DFT results

transition-state theory on HSE06-D3(BJ)//r2SCAN+rVV10 run on amorphous Al2O3 with 7.2 OH per nm², reaction O-H* + SiMe2(tBu)(NMe2) → O-SiMe2(tBu)* + HNMe2 (SiMe2(tBu)(NMe2) = (tert-butyl)(dimethylamino)dimethylsilane), 1.11 nm² cell, gas at 10 Pa (remark: r2SCAN+rVV10 missed its lab check on sticking probabilities; one patch of a glass that a learned potential made; the saddle may be that of another motion; the slab has a lower form) finished: Arrhenius activation energy of the reaction from the adsorbed state (250 °C) = 1.40 eV, log10 of the rate constant of the reaction from the adsorbed state in s⁻¹ (250 °C) = -2.5, log10 of the reverse rate constant in s⁻¹ (250 °C) = -6.7, log10 of the reaction probability per collision (250 °C) = -11.3
r2SCAN meta-GGA run on Sn-segregated Mo(001)/TiN(001) coincidence interface, substituting on the most open Mo site, one solute atom per 0.79 nm², matched at 8:9 surface cells, rotated by 45°, TiN strained by -0.7% and -0.7% (remark: not checked against measurements; an idealized interface, with no sites tried inside the TiN) finished: segregation energy from a substitutional site in bulk Mo (negative if bound) = -0.03 eV
HSE06-D3(BJ)//r2SCAN+rVV10 run on (101) surface of α-cristobalite SiO2 with a single-silanol density of 4.9 nm⁻², etch step (*O)3SiCl + HF(g) + H2O(g) → (*O)2SiClF + *OH + H2O(g) (HF breaking the Si-O back bond, with H2O as the proton's relay), simulation box with 1.63 nm² in-plane area (remark: r2SCAN+rVV10 missed its lab check on barriers; a better way to the gas may need less; a higher saddle may lie on the way; a lower path may exist) finished: overall barrier (largest rise from any state to a later one, desorption included) = 1.72 eV
r2SCAN meta-GGA run on wurtzite AlN doped with 41.7% Sc on the cation sites, (0001) film, 0% biaxial strain, one Al28Sc20N48 SQS (remark: the same calculation in r2SCAN+rVV10 missed its lab check) finished: optical permittivity perpendicular to c = 5.12, optical permittivity along c = 5.38
HSE06 hybrid DFT run on anatase titanium dioxide (space group I41/amd), N_O, charge +2, spin 1/2, about Cs symmetry, nucleus: Ti with 5 O at 1.84 to 2.09 Å and 1 N at 1.97 Å, 1.97 Å from the atom with the most spin (remark: this charge is never the stable one) finished: net p spin on the atom (in its PAW sphere) = -0.002 electrons, net d spin on the atom (in its PAW sphere) = -0.024 electrons
DD-RSH-CAM run on tetragonal magnesium fluoride, As_i (remark: a lower state may be missing; this method missed its lab check on levels) finished: emission width at 300 K (electron capture at charge +3) = 1.19 eV
RPBE//rev-vdW-DF2 run on reaction Rh(hfac)(CO)2(g) → Rh(s) + 15/4 C(s) + 5/4 CF4(g) + 2 CO2(g) + HF(g), hfac: hexafluoroacetylacetonate (remark: this method missed its lab check, putting depositions too far uphill) finished: electronic reaction energy = -2.98 eV, reaction free energy with each gas at 1 bar (200 °C) = -5.03 eV, reaction free energy with each gas at 1 bar (300 °C) = -5.43 eV, reaction free energy with each gas at 1 bar (400 °C) = -5.82 eV
transition-state theory on rev-vdW-DF2//r2SCAN+rVV10 (no better than guessing on published processes) run on pristine Mo(110) compared to a-SiO2 with a surface OH density of 4.1 per nm², initial uptake of MoCl5 after the inhibitor butylphosphonic acid (100 Pa; a full layer wherever it stays), gas-phase precursor at a pressure of 10 Pa (remark: this method missed its lab check on sticking probabilities; first steps on ideal surfaces, not a film's selectivity; one patch of a glass that a learned potential made; the slab has a lower form; this approach missed its lab check on selectivity; uptake on SiO2 is rough) finished: log10 of the uptake rate on Mo(110) over that on SiO2 (250 °C) = -36.3
r2SCAN meta-GGA run on H interstitial in an amorphous In-Ga mixed oxide (In:Ga = 1:1 by moles of metal), -1 charge state, OH with O bonded to In×2 (2.11/2.12 Å), d(H···O) = 1.61 Å to the next O (remark: a learned potential made the glass; this method's wavenumbers just missed their lab check) finished: harmonic O-H stretch wavenumber = 3177 cm-1, O-H bond length = 0.989 Å, Bader charge of H = 0.61 e
PBEsol on r2SCAN geometries run on interstitial Na solute atom in organically modified silicate glass (SiCOH) with two methyl groups to every three Si, charge 0 e, most stable site in each amorphous cell, cell-averaged (remark: not checked against measurements; the glass is a bond-switching model; charge or spin leaves the guest in some cells) finished: solution energy (against bulk Na) = 0.93 eV, solution energy (against a free Na atom) = -0.23 eV
HSE06 hybrid DFT run on LuPtGa (space group Pnma), crystal structure from r2SCAN, cell edges b, a, c in order of increasing length finished: product ρλ of resistivity and mean free path (constant mean free path, along a) = 11.1 ×10⁻¹⁶ Ω m², product ρλ of resistivity and mean free path (constant mean free path, along b) = 14.0 ×10⁻¹⁶ Ω m², product ρλ of resistivity and mean free path (constant mean free path, along c) = 22.9 ×10⁻¹⁶ Ω m², product ρλ of resistivity and mean free path (constant mean free path, from the conductivity's mean over directions) = 14.6 ×10⁻¹⁶ Ω m²
RPBE ΔSCF on r2SCAN+rVV10 geometries run on clean CoSi2(111) with the surface stacking sequence Si/Co/Si, C atom (bonded to 2 H, N and C; one of 4 alike) of intact adsorbed SiH2(NEt2)2, θ = 0.91 nm⁻² (remark: its lab check passed, but had no case like this; partly dissociated, with a bond stretched by over 18%; at best metastable, as a reacted form is lower) finished: core-level C 1s binding energy (from the Fermi level, calibrated to one measured line) = 285.37 eV
r2SCAN-D4//ωB97X-D3(BJ) run on the gas-phase dissociative electron attachment e⁻ + MoO2Br2 → MoOBr2 + O⁻ (remark: not checked against measurements) finished: thermochemical threshold energy at 0 K = 4.89 eV
r2SCAN meta-GGA run on osmium (space group P63/mmc), unsupported 0.71-nm-thick nanosheet with (10-10) faces, made, conduction along [0001] at 300 K, 6 layers of atoms, each face ending in Os and cut 0.79 Å above the layer beneath (remark: not checked against measurements; magnetic here, unlike the bulk, perhaps spuriously; functionals differ widely on its moments) finished: ballistic conductance per width = 11.5 G₀/nm, ballistic conductance per cross-sectional area = 1.25 ×10¹⁵ S/m², ratio to the bulk's ballistic conductance per area = 0.871, ratio to the bulk's conductivity (at the same constant relaxation time) = 0.456, share of the ballistic conductance in the majority spin channel = 51 %
r2SCAN + one-dimensional multiphonon theory with HSE06 coupling run on β-Ga2O3 (space group C2/m), interstitial Ga, net spin 1 μB at charge +2 and 0 μB at charge +1 (remark: one charge is never the lowest (negative U); from an extrapolated curve; near or past the s-wave limit, so it only shows fast capture; such values missed their lab check badly, and real capture can be far faster) finished: direct multiphonon capture cross-section at 300 K (electron capture at charge +2) = 1.9e-12 cm²
HSE06 on r2SCAN geometries run on amorphous InGaZnO4 with a low mass density of 5.24 g cm⁻³, O atom (of a hydroxyl; neighbours Zn at 1.95 Å (which has 4 O), In at 2.19 Å (6 O); H at 0.963 Å; 0.96 Å from the defect) at interstitial H (charge -1; as a hydroxyl; nearest metals Zn at 2.5 Å, Ga at 2.7 Å, In at 2.9 Å, Ga at 3.3 Å and Ga at 3.6 Å) (remark: such values missed their lab check; a learned potential made the glass; metals trap two of the electrons, and in HSE06 such forms are almost never as stable as charge +1; includes a lasting rearrangement of the glass) finished: quadrupole coupling C_Q of ¹⁷O = -7.48 MHz, field-gradient asymmetry η = 0.87
r2SCAN + T-matrix and Boltzmann transport run on indium phosphide, Sb_In, neutral, defect concentration 1 × 10²⁰ cm⁻³ (remark: this method missed its lab check) finished: mean phonon-defect scattering rate from the force-constant change alone (0.5 THz) = 1.3 ns⁻¹, mean phonon-defect scattering rate from the force-constant change alone (1 THz) = 70 ns⁻¹, mean phonon-defect scattering rate from the force-constant change alone (1.5 THz) = 160 ns⁻¹, mean phonon-defect scattering rate from the force-constant change alone (2 THz) = 53 ns⁻¹, mean phonon-defect scattering rate from the force-constant change alone (3 THz) = 23 ns⁻¹
r2SCAN-D4//ωB97X-D3(BJ) run on WF3 + F⁺ + 2e⁻ channel in the electron ionization of gas-phase WF4 (remark: not checked against measurements; a ground state's spin is unsure) finished: thermochemical threshold energy at 0 K = 23.08 eV
LAK on r2SCAN geometries run on a-InGaZnO (In:Ga:Zn = 1:3:2), O atom (bonded to 1 In and 2 Ga; 3.24 Å from the defect) at an O vacancy (charge +2; the missing O was bonded to 2 In and 2 Zn; nearest metals In at 2.0 Å, In at 2.2 Å, Zn at 2.7 Å, Zn at 3.2 Å and Zn at 3.7 Å) (remark: such values missed their lab check; a learned potential made the glass) finished: quadrupole coupling C_Q of ¹⁷O = 4.25 MHz
r2SCAN-D4//ωB97X-D3(BJ) run on the gas-phase dissociative electron attachment e⁻ + BH(NHMe)2 → BH(NHMe) + NHMe⁻ (remark: not checked against measurements) finished: thermochemical threshold energy at 0 K = 4.64 eV
r2SCAN+rVV10 run on wurtzite AlN doped with 16.7% La on the cation sites, (0001) film under +3% biaxial strain, one quasirandom Al40La8N48 supercell, lowest of the unconstrained polarization-reversal paths found, 48 f.u. reversed finished: volume per cation site (at the transition state) = 24.87 Å³, c/a ratio (at the transition state) = 1.538, computed band gap (at the transition state) = 2.41 eV
optB86b-vdW run on 4-layer stack of BN in Ab Bc Ca Bc stacking, atomic planes listed from the bottom, A/B/C for anions and a/b/c for cations (remark: not checked against measurements) finished: computed band gap = 4.16 eV
r2SCAN+rVV10 run on bare Mo(110) slab, reaction Ru(EtCp)2 → C14H17Ru* + H* (by C-H scission; Ru(EtCp)2 = bis(ethylcyclopentadienyl)ruthenium) at a full inhibitor layer of (dimethylamino)trimethylsilane (bound by SiMe3(NMe2) → SiC5H14N* + ½ H2; 2.0 per nm²), less one molecule per cell,, 1.54 nm² of surface per supercell (remark: not checked against measurements; an unconfirmed saddle) finished: transition-state energy (relative to the separated reactants) = -2.40 eV, activation barrier (from the adsorbed state) = 0.28 eV, shift of the transition-state energy by the inhibitor (inhibited less uninhibited surface, each at its best site) = 0.69 eV
RPBE run on Ti at the Σ13 (510)[001] symmetric tilt grain boundary in fcc Cu, one solute atom per 0.98 nm² (remark: only its sign in r2SCAN was checked against measurements) finished: Rice-Wang change in the work of separation per solute atom (negative if embrittling) (solute left where the cleavage finds it) = 1.11 eV
r2SCAN meta-GGA run on clean Al-terminated RuAl(111) surface (CsCl-type structure), single primitive cell in the surface plane, no lateral supercell finished: relaxation of the top interlayer spacing (negative if it contracts) = -23.9 %
harmonic transition-state theory on RPBE//rev-vdW-DF2 run on H2* → 2 H* on EtCp-precovered Ir(111) (2.5 EtCp/nm²), slab area 1.61 × 10⁻¹⁴ cm² per cell (remark: the saddle is mainly another motion than the bond's breaking) finished: log10 of the backward rate constant in s⁻¹ (300 °C, per site at unit coverages) = 3.0, log10 of the reaction probability per collision from the gas (300 °C, if the layer doesn't block it) = -8.5
r2SCAN+rVV10 run on free-standing (001) slab of nonpolar orthorhombic (Pbcn) ZrO2 with 2 cation layers, indices based on a 5.0 × 5.6 × 5.2 Å unit cell, bare surfaces (remark: not checked against measurements; the Pbcn crystal isn't quite a minimum; the film left that phase as it relaxed, and what it became depends on the search) finished: spacing between cation layers 1 and 2 (counted from the surface, mean of both faces) = 2.769 Å
HISS run on V_O defect in the interface region of a-ZrO2 on a-Al2O3, 0.9 Å into the amorphous Al2O3 from interface 1, total charge +1, reaction: H in the O vacancy → the vacancy + H on a nearby anion (remark: one path at one site in one model; not checked against measurements) finished: forward barrier = 3.31 eV
r2SCAN meta-GGA run on a-InGaZnO (In:Ga:Zn = 3:1:1), In atom (bonded to 5 O; to 6 O without the defect; 3.02 Å from the defect) at interstitial H (charge -1; as H on metal; nearest metals In at 1.8 Å, In at 2.2 Å, Ga at 2.9 Å, In at 3.0 Å and Zn at 3.7 Å) (remark: such values missed their lab check, which had only other elements; a learned potential made the glass; usually not the lowest form at this charge; includes a lasting rearrangement of the glass) finished: quadrupole coupling C_Q of ¹¹⁵In = 210 MHz, field-gradient asymmetry η = 0.20
DFT-LDA run on (Y + P)-doped rutile TiO2 (8-f.u. cell, Ti sites substituted with 1 Y and 1 P), most stable configuration found, fully relaxed cell, P1 symmetry, parent rutile axes a ≤ b, monodomain response at 0 K and fixed strain (remark: the same calculation in r2SCAN+rVV10 missed its lab check; the cell is polar, so this may be a frozen ferroelectric's response; undoped rutile TiO2 comes out much too soft) finished: mean static permittivity = 43.7, static permittivity along a = 42.6, static permittivity along b = 49.0, static permittivity along c = 39.6
RPBE at r2SCAN's lattice run on gallium nitride, nearest-neighbor O_N–Be_Ga pair, charge 0, C3v symmetry, local vibrational mode: the 3rd highest of 4, 2-fold degenerate, in a phonon gap (remark: its lab check passed, but had no case like this) finished: harmonic wavenumber = 443 cm-1
r2SCAN meta-GGA run on amorphous oxide of In and Zn in the atomic ratio 2:1, In atom (bonded to 4 O; 2.91 Å from the defect) at interstitial H (charge +1; as a hydroxyl; nearest metals Zn at 2.3 Å, In at 2.6 Å, In at 2.6 Å, Zn at 2.6 Å and In at 2.9 Å) (remark: such values missed their lab check, which had only other elements; a learned potential made the glass) finished: quadrupole coupling C_Q of ¹¹⁵In = -190 MHz, field-gradient asymmetry η = 0.35